Computed values

[PBEsol] H3KPt in P6_3/mmc, in the KPdH3 lattice: elastic stiffness coefficient c44 = 4.98 GPa, polycrystalline Poisson's ratio ν (Hill average) = 0.295
[PET-OMat-S (machine-learned potential)] Zr2W3TiC6 in P4mm: elastic stiffness coefficient c44 = 128.0 GPa, polycrystalline Poisson's ratio ν (Hill average) = 0.262, speed of sound (longitudinal, polycrystalline) = 6.813 km/s, transverse sound velocity v_t of the polycrystalline aggregate = 3.871 km/s, elastic Debye temperature θ_D = 572.6 K
[PET-OMat-S (machine-learned potential)] TiNb5Si3 in R3: elastic stiffness coefficient c44 = 55.07 GPa, polycrystalline Poisson's ratio ν (Hill average) = 0.414, speed of sound (longitudinal, polycrystalline) = 5.333 km/s, transverse sound velocity v_t of the polycrystalline aggregate = 2.043 km/s, elastic Debye temperature θ_D = 264.9 K
[PET-OMat-S (machine-learned potential)] Fe4Ga5Rh in P4/mmm: elastic stiffness coefficient c44 = 87.19 GPa, polycrystalline Poisson's ratio ν (Hill average) = 0.326, speed of sound (longitudinal, polycrystalline) = 5.298 km/s, transverse sound velocity v_t of the polycrystalline aggregate = 2.692 km/s, elastic Debye temperature θ_D = 387.3 K
[PET-MAD-S 1.6+D3(BJ) (machine-learned potential)] I3InK in R3: elastic stiffness coefficient c44 = 7.20 GPa, polycrystalline Poisson's ratio ν (Hill average) = 0.343, speed of sound (longitudinal, polycrystalline) = 2.282 km/s, transverse sound velocity v_t of the polycrystalline aggregate = 1.117 km/s, elastic Debye temperature θ_D = 107.1 K
[Stillinger-Weber (force field)] ordered Cd0.8Hg0.2S0.2Te0.8 in R3m: elastic stiffness coefficient c44 = 19.04 GPa, polycrystalline Poisson's ratio ν (Hill average) = 0.301, speed of sound (longitudinal, polycrystalline) = 3.452 km/s, transverse sound velocity v_t of the polycrystalline aggregate = 1.842 km/s, elastic Debye temperature θ_D = 193.1 K
[PBEsol] Cu3Nb in Fm-3m: elastic stiffness coefficient c44 = 104.5 GPa, polycrystalline Poisson's ratio ν (Hill average) = 0.365
[MACE-MPA-0 (machine-learned potential)] Fe8MgTi3 in R3m: elastic stiffness coefficient c44 = 68.33 GPa, polycrystalline Poisson's ratio ν (Hill average) = 0.289, speed of sound (longitudinal, polycrystalline) = 6.247 km/s, transverse sound velocity v_t of the polycrystalline aggregate = 3.404 km/s, elastic Debye temperature θ_D = 479.2 K
[PET-OMat-S (machine-learned potential)] TaMoCN in P3m1: elastic stiffness coefficient c44 = 208.2 GPa, polycrystalline Poisson's ratio ν (Hill average) = 0.245, speed of sound (longitudinal, polycrystalline) = 7.179 km/s, transverse sound velocity v_t of the polycrystalline aggregate = 4.175 km/s, elastic Debye temperature θ_D = 624.0 K
[MEAM (force field)] Mn5Ni in P-62m: elastic stiffness coefficient c44 = 38.52 GPa, polycrystalline Poisson's ratio ν (Hill average) = 0.356, speed of sound (longitudinal, polycrystalline) = 5.158 km/s, transverse sound velocity v_t of the polycrystalline aggregate = 2.440 km/s, elastic Debye temperature θ_D = 354.7 K
[PET-MAD-S 1.6+D3(BJ) (machine-learned potential)] RbPbBi in P63mc: elastic stiffness coefficient c44 = 16.31 GPa, polycrystalline Poisson's ratio ν (Hill average) = 0.258, speed of sound (longitudinal, polycrystalline) = 2.350 km/s, transverse sound velocity v_t of the polycrystalline aggregate = 1.343 km/s, elastic Debye temperature θ_D = 128.7 K
[GFN1-xTB (tight binding)] Ir8Nb in I4/mmm: elastic stiffness coefficient c44 = 98.89 GPa, polycrystalline Poisson's ratio ν (Hill average) = 0.281, speed of sound (longitudinal, polycrystalline) = 4.140 km/s, transverse sound velocity v_t of the polycrystalline aggregate = 2.286 km/s, elastic Debye temperature θ_D = 306.7 K